First-principles data

| Crystal | Space group | System | Theory | Remark | Result |
|---|---|---|---|---|---|
| KCu4AsS4 | P21, no. 4 | - | PET-MAD corrected by r²SCAN, by classical dynamics | an upper limit | log Cu tracer diffusivity (or upper bound) in the defect-free crystal at 600 K -8.51 log₁₀ of cm²/s; log₁₀ σ_Cu (ionic, 600 K, perfect crystal, MD with DFT-corrected potential, value or upper limit) -3.52 S/cm |
| TlBi2CuS4 | Cmc21, no. 36 | - | PET-MAD corrected by r²SCAN, by classical dynamics | an upper limit | log Cu tracer diffusivity (or upper bound) in the defect-free crystal at 600 K -8.00 log₁₀ of cm²/s; log₁₀ σ_Cu (ionic, 600 K, perfect crystal, MD with DFT-corrected potential, value or upper limit) -3.83 S/cm |
| Cu2ZrGeS4 | Pm, no. 6 | element: Cu, temperature: 600, vacancies: 0 | PET-MAD corrected by r²SCAN, by classical dynamics | an upper limit | log Cu tracer diffusivity (or upper bound) in the defect-free crystal at 600 K -7.05 log₁₀ of cm²/s; log₁₀ σ_Cu (ionic, 600 K, perfect crystal, MD with DFT-corrected potential, value or upper limit) -2.25 S/cm |
| Bi5Cu4S10 | C2/m | - | PET-MAD corrected by r²SCAN, by classical dynamics | an upper limit | log Cu tracer diffusivity (or upper bound) in the defect-free crystal at 600 K -8.28 log₁₀ of cm²/s |
| KCuSc2Te4 | P2/m, no. 10 | - | PET-MAD corrected by r²SCAN+rVV10, by classical dynamics | an upper limit | log Cu tracer diffusivity (or upper bound) in the defect-free crystal at 600 K -6.62 log₁₀ of cm²/s; log₁₀ σ_Cu (ionic, 600 K, perfect crystal, MD with DFT-corrected potential, value or upper limit) -2.59 S/cm |